Calculated properties

At the DFT-r2SCAN level, NiPt (Pm) shows a plasma energy of 5.09 eV, a vF,rms of 4.13 ×10⁵ m/s, a figure of merit ρ0λ of 10.0 ×10⁻¹⁶ Ω m², an ωp,min of 4.14 eV, a max. plasma freq. of 6.26 eV and a ρλ along the most favorable axis of 6.71 ×10⁻¹⁶ Ω m². According to DFT-r2SCAN, Ag3 Cs4 F10 (I4/mmm) has a plasma energy of 2.26 eV, a vF,rms of 4.03 ×10⁵ m/s, a figure of merit ρ0λ of 39.6 ×10⁻¹⁶ Ω m², an ωp,min of 0.08 eV, a max. plasma freq. of 2.77 eV and a ρλ along the most favorable axis of 26.4 ×10⁻¹⁶ Ω m². At the DFT-r2SCAN level, Eu2 O6 Ta1 Yb1 (C2/m) shows a plasma energy of 0.35 eV, a vF,rms of 0.23 ×10⁵ m/s, a figure of merit ρ0λ of 101 ×10⁻¹⁶ Ω m², an ωp,min of 0.27 eV, a max. plasma freq. of 0.44 eV and a ρλ along the most favorable axis of 72.2 ×10⁻¹⁶ Ω m². At the DFT-r2SCAN level, In1 O5 Sr4 (I4) shows a plasma energy of 1.80 eV, a vF,rms of 3.94 ×10⁵ m/s, a figure of merit ρ0λ of 60.5 ×10⁻¹⁶ Ω m², an ωp,min of 0.62 eV, a max. plasma freq. of 3.00 eV and a ρλ along the most favorable axis of 21.7 ×10⁻¹⁶ Ω m². At the DFT-r2SCAN level, AgAu4Zn (C2/m) shows a plasma energy of 8.03 eV, a vF,rms of 12.5 ×10⁵ m/s, a figure of merit ρ0λ of 9.73 ×10⁻¹⁶ Ω m², an ωp,min of 7.91 eV, a max. plasma freq. of 8.19 eV and a ρλ along the most favorable axis of 9.47 ×10⁻¹⁶ Ω m². According to DFT-r2SCAN, Ba3Sr2Au3 (Cm) has a plasma energy of 1.92 eV, a vF,rms of 2.92 ×10⁵ m/s, a figure of merit ρ0λ of 40.7 ×10⁻¹⁶ Ω m², an ωp,min of 1.23 eV, a max. plasma freq. of 2.67 eV and a ρλ along the most favorable axis of 21.9 ×10⁻¹⁶ Ω m². At the DFT-r2SCAN level, Au1 Ba1 Ca2 Sr1 (P4/mmm) shows a plasma energy of 2.88 eV, a vF,rms of 4.41 ×10⁵ m/s, a figure of merit ρ0λ of 27.7 ×10⁻¹⁶ Ω m², an ωp,min of 2.69 eV, a max. plasma freq. of 3.22 eV and a ρλ along the most favorable axis of 21.2 ×10⁻¹⁶ Ω m². According to DFT-r2SCAN, Ba3 Ca1 Mg4 (P4/mmm) has a plasma energy of 3.54 eV, a vF,rms of 4.93 ×10⁵ m/s, a figure of merit ρ0λ of 20.4 ×10⁻¹⁶ Ω m², an ωp,min of 3.07 eV, a max. plasma freq. of 3.75 eV and a ρλ along the most favorable axis of 18.0 ×10⁻¹⁶ Ω m². According to DFT-r2SCAN, Al1 Ca2 La1 (P4mm) has a plasma energy of 1.56 eV, a vF,rms of 2.69 ×10⁵ m/s, a figure of merit ρ0λ of 58.3 ×10⁻¹⁶ Ω m², an ωp,min of 1.52 eV, a max. plasma freq. of 1.58 eV and a ρλ along the most favorable axis of 57.4 ×10⁻¹⁶ Ω m². At the DFT-r2SCAN level, La1 Rh9 Y2 (R-3m) shows a plasma energy of 3.76 eV, a vF,rms of 3.23 ×10⁵ m/s, a figure of merit ρ0λ of 12.1 ×10⁻¹⁶ Ω m², an ωp,min of 3.18 eV, a max. plasma freq. of 4.02 eV and a ρλ along the most favorable axis of 11.2 ×10⁻¹⁶ Ω m². According to DFT-r2SCAN, As3 Sb1 Sc8 Te4 (R-3m) has a plasma energy of 3.14 eV, a vF,rms of 4.43 ×10⁵ m/s, a figure of merit ρ0λ of 23.2 ×10⁻¹⁶ Ω m², an ωp,min of 2.38 eV, a max. plasma freq. of 3.46 eV and a ρλ along the most favorable axis of 19.2 ×10⁻¹⁶ Ω m². At the DFT-r2SCAN level, Ag1 Ba2 In4 Sn3 (P-4m2) shows a plasma energy of 3.13 eV, a vF,rms of 5.24 ×10⁵ m/s, a figure of merit ρ0λ of 31.9 ×10⁻¹⁶ Ω m², an ωp,min of 1.22 eV, a max. plasma freq. of 3.74 eV and a ρλ along the most favorable axis of 23.5 ×10⁻¹⁶ Ω m². At the DFT-r2SCAN level, Co1 Pt2 Sc4 (R-3m) shows a plasma energy of 3.61 eV, a vF,rms of 4.75 ×10⁵ m/s, a figure of merit ρ0λ of 18.5 ×10⁻¹⁶ Ω m², an ωp,min of 3.51 eV, a max. plasma freq. of 3.66 eV and a ρλ along the most favorable axis of 17.8 ×10⁻¹⁶ Ω m². According to DFT-r2SCAN, La3 Mg1 S8 Y3 (R-3m) has a plasma energy of 3.97 eV, a vF,rms of 7.38 ×10⁵ m/s, a figure of merit ρ0λ of 23.9 ×10⁻¹⁶ Ω m², an ωp,min of 3.91 eV, a max. plasma freq. of 4.00 eV and a ρλ along the most favorable axis of 23.7 ×10⁻¹⁶ Ω m². According to DFT-r2SCAN, Al3 Ru4 Zr1 (P4/mmm) has a plasma energy of 4.91 eV, a vF,rms of 4.22 ×10⁵ m/s, a figure of merit ρ0λ of 9.35 ×10⁻¹⁶ Ω m², an ωp,min of 4.85 eV, a max. plasma freq. of 4.95 eV and a ρλ along the most favorable axis of 8.59 ×10⁻¹⁶ Ω m². According to DFT-r2SCAN, Sc1 Si1 Zr1 (P-62m) has a plasma energy of 1.51 eV, a vF,rms of 1.48 ×10⁵ m/s, a figure of merit ρ0λ of 34.4 ×10⁻¹⁶ Ω m², an ωp,min of 1.36 eV, a max. plasma freq. of 1.57 eV and a ρλ along the most favorable axis of 30.9 ×10⁻¹⁶ Ω m². According to DFT-r2SCAN, Cu1 Ni4 Rh4 (I4/mmm) has a plasma energy of 4.58 eV, a vF,rms of 3.15 ×10⁵ m/s, a figure of merit ρ0λ of 9.54 ×10⁻¹⁶ Ω m², an ωp,min of 4.41 eV, a max. plasma freq. of 4.91 eV and a ρλ along the most favorable axis of 8.32 ×10⁻¹⁶ Ω m². According to DFT-r2SCAN, Au2 Co1 Zn8 (Immm) has a plasma energy of 3.97 eV, a vF,rms of 5.81 ×10⁵ m/s, a figure of merit ρ0λ of 20.6 ×10⁻¹⁶ Ω m², an ωp,min of 3.24 eV, a max. plasma freq. of 4.47 eV and a ρλ along the most favorable axis of 18.0 ×10⁻¹⁶ Ω m². According to DFT-r2SCAN, Sr2NiIrZn6 (R-3m) has a plasma energy of 2.76 eV, a vF,rms of 3.87 ×10⁵ m/s, a figure of merit ρ0λ of 27.3 ×10⁻¹⁶ Ω m², an ωp,min of 2.70 eV, a max. plasma freq. of 2.88 eV and a ρλ along the most favorable axis of 25.5 ×10⁻¹⁶ Ω m². According to DFT-r2SCAN, La1 Mn2 Si1 (R3m) has a plasma energy of 1.25 eV, a vF,rms of 1.47 ×10⁵ m/s, a figure of merit ρ0λ of 63.4 ×10⁻¹⁶ Ω m², an ωp,min of 0.71 eV, a max. plasma freq. of 1.45 eV and a ρλ along the most favorable axis of 48.8 ×10⁻¹⁶ Ω m². According to DFT-r2SCAN, LaAu2In4 (Pnma) has a plasma energy of 3.16 eV, a vF,rms of 5.56 ×10⁵ m/s, a figure of merit ρ0λ of 29.3 ×10⁻¹⁶ Ω m², an ωp,min of 2.52 eV, a max. plasma freq. of 4.07 eV and a ρλ along the most favorable axis of 17.7 ×10⁻¹⁶ Ω m². At the DFT-r2SCAN level, Co4 Ni15 Zn1 (P4/mmm) shows a plasma energy of 5.49 eV, a vF,rms of 3.74 ×10⁵ m/s, a figure of merit ρ0λ of 8.87 ×10⁻¹⁶ Ω m², an ωp,min of 5.03 eV, a max. plasma freq. of 5.71 eV and a ρλ along the most favorable axis of 7.47 ×10⁻¹⁶ Ω m². At the DFT-r2SCAN level, Pt9 Ti1 Y2 (P4/mmm) shows a plasma energy of 3.69 eV, a vF,rms of 3.99 ×10⁵ m/s, a figure of merit ρ0λ of 16.9 ×10⁻¹⁶ Ω m², an ωp,min of 3.37 eV, a max. plasma freq. of 3.84 eV and a ρλ along the most favorable axis of 15.5 ×10⁻¹⁶ Ω m². According to DFT-r2SCAN, CoIr3 (Imm2) has a plasma energy of 6.06 eV, a vF,rms of 5.20 ×10⁵ m/s, a figure of merit ρ0λ of 7.47 ×10⁻¹⁶ Ω m², an ωp,min of 5.42 eV, a max. plasma freq. of 7.12 eV and a ρλ along the most favorable axis of 5.97 ×10⁻¹⁶ Ω m².